MgAl2S4 [Fd-3m]
functional: PET-MAD-S 1.6 (machine-learned potential)
lowest optical phonon at the zone centre (negative if imaginary): 138.6 cm⁻¹

Pd3Cu3Sn2 [R3m, #160]
functional: PET-OMat-S (machine-learned potential)
lowest optical phonon at the zone centre (negative if imaginary): 53.70 cm⁻¹

B2 PdAl [Pm-3m, #221], +0.5% biaxial strain in the (110) plane
functional: MEAM (force field)
lowest optical phonon at the zone centre (negative if imaginary): 248.7 cm⁻¹

Ta4CrC5 [R-3m, #166]
functional: SevenNet-l3i5 (machine-learned potential)
lowest optical phonon at the zone centre (negative if imaginary): 50.88 cm⁻¹

Ba3ZrSn2O9 [Cmmm, #65]
functional: rigid-ion Morse (force field)
lowest optical phonon at the zone centre (negative if imaginary): 95.33 cm⁻¹

AgSbSeTe [P3m1]
functional: GGA-PBE
lowest optical phonon at the zone centre (negative if imaginary): 42.23 cm⁻¹

Fe3Co4PtPd4 [Pmm2, #25]
functional: SevenNet-0 (machine-learned potential)
lowest optical phonon at the zone centre (negative if imaginary): 54.70 cm⁻¹

In2GaSb3 [P3m1, #156]
functional: PET-OMat-S+D3(BJ) (machine-learned potential)
lowest optical phonon at the zone centre (negative if imaginary): 25.85 cm⁻¹

AgAlSTe [R3m]
functional: SevenNet-l3i5 (machine-learned potential)
lowest optical phonon at the zone centre (negative if imaginary): 41.87 cm⁻¹

wurtzite AlN [P63mc], on the lattice of WN
functional: PET-MAD-S 1.6 (machine-learned potential)
lowest optical phonon at the zone centre (negative if imaginary): 131.0 cm⁻¹

GeTeO4 [Cmmm, #65]
functional: GGA-PBEsol
lowest optical phonon at the zone centre (negative if imaginary): 68.91 cm⁻¹

MgCl2 [Pnnm, #58]
functional: r²SCAN
lowest optical phonon at the zone centre (negative if imaginary): 57.13 cm⁻¹

Cd3ZnS4 [P3m1, #156]
functional: PET-OMat-S (machine-learned potential)
lowest optical phonon at the zone centre (negative if imaginary): 36.39 cm⁻¹

TiO2-II [Pbcn, #60], -1% uniaxial strain along [001]
functional: GGA-PBEsol
lowest optical phonon at the zone centre (negative if imaginary): 147.5 cm⁻¹

Zn2AsI [P3m1, #156]
functional: MACE-MPA-0+D3(BJ) (machine-learned potential)
lowest optical phonon at the zone centre (negative if imaginary): 17.50 cm⁻¹

HgZnSeTe [R3m, #160], +1.2% biaxial strain in the (0001) plane
functional: PET-OMAD-S+D3(BJ) (machine-learned potential)
lowest optical phonon at the zone centre (negative if imaginary): 25.06 cm⁻¹